Computed values

- α-aluminium oxide, Al-site Mg neighboring an interstitial H atom (Mg_Al–H_i), charge +2, spin 1, about C1 symmetry, nucleus: Al with 6 O at 1.83 to 2.00 Å, 3.26 Å from the atom with the most spin: HSE06 (remark: the isotropic part lacks core polarization) isotropic ²⁷Al HFCC -12.9 MHz, ²⁷Al dipolar hyperfine coupling b (A_∥ = a_iso + 2b) 0.60 MHz